DFT results

| Crystal | Symmetry | Case | Functional | Remark | Surface energy γ [J/m^2] |
|---|---|---|---|---|---|
| Re3VZr2(10-14) slab | R-3m | - | DFT-r2SCAN | - | 3.00 |
| VTiC(10-17) slab | R-3m | - | DFT-r2SCAN | - | 2.11 |
| CuPdFe2(101) slab | P4mm | - | DFT-r2SCAN | - | 1.95 |
| TiBi2O5(001) slab | P2_1 | - | DFT-r2SCAN | - | 0.44 |
| Sc7PtPdBi7Sr16O48(11-1) slab | P-1 | - | DFT-r2SCAN | may be polar | 1.30 |
| ZrGd3O5N(110) slab | Cmc2_1 | - | DFT-r2SCAN | - | 0.96 |
| CdAs2 (cadmium diarsenide) | I4_122 | (100) slab | r2SCAN+rVV10 | - | 0.69 |
| IrTi8Al15O40(1-20) slab | P1 | - | DFT-r2SCAN | - | 1.25 |
| Ga4BN5 | P-4m2 | (101) surface | DFT-r2SCAN | may be polar | 2.23 |
| ZrSiO(203) slab | P4/nmm | - | DFT-r2SCAN | - | 1.17 |
| Zr2LaN3(01-11) slab | P-3m1 | - | DFT-r2SCAN | - | 1.58 |
| NaTaTe2 | P63/mmc | (10-12) surface | r2SCAN+rVV10 | - | 0.55 |